First-principles data

r²SCAN predicts that monoclinic Hf4Ni3Au (Pm, #6) has a calculated energy band gap of 0.00 eV. mTASK gives SrMg2Ir4Si4 (I-42m) (-2% uniaxial strain along [100]) a calculated energy band gap of 0.00 eV. r²SCAN predicts that K2CdSiTe4 (I-42m) (+3% biaxial strain in the (110) plane, other dimensions held) has a calculated energy band gap of 1.51 eV. WC predicts that tetragonal TlRbLi2Te2 (P4mm, #99) (on the lattice of CsRbLi2Te2) has a calculated energy band gap of 1.60 eV. r²SCAN gives orthorhombic B3AlSb4 (Amm2, #38) a calculated energy band gap of 0.20 eV. HISS predicts that alpha-NiMoO4 (C2/m) (+2.4% biaxial strain in the (001) plane) has a calculated energy band gap of 4.94 eV. Experiment gives unstrained NiMoO4 (C2/m) an optical gap of 2.81 eV (powder, UV-Vis diffuse reflectance). HSE predicts that ZrV3O8 (Cm) has a calculated energy band gap of 1.99 eV. HSE predicts that Cu2HgGeS2Se2 (Fmm2) has a calculated energy band gap of 0.86 eV. HSE predicts that InAl4P4As (Imm2) has a calculated energy band gap of 1.95 eV. WC gives cubic ordered Mg0.5Zn0.5Co2S4 (F-43m, #216) (-3% biaxial strain in the (111) plane) a calculated energy band gap of 0.47 eV. GGA-PBEsol predicts that CsCaBiBr6 (P-31c) has a calculated energy band gap of 3.68 eV. DD-r2SCANH predicts that C6H6N2O2Te (P-1) (+2% biaxial strain in the (001) plane, other dimensions held) has a calculated energy band gap of 4.33 eV. r²SCAN gives tetragonal Rh6FeCuGa8 (I4/mmm, #139) a calculated energy band gap of 0.00 eV. HSE gives rhombohedral MgSc2GeO6 (R3, #146) a calculated energy band gap of 6.29 eV. HSE predicts that orthorhombic OsSnPb (Ima2, #46) has a calculated energy band gap of 0.00 eV. DFT-LDA gives tetragonal RuIrNi3Al5 (P4mm, #99) (+3% biaxial strain in the (001) plane) a calculated energy band gap of 0.00 eV.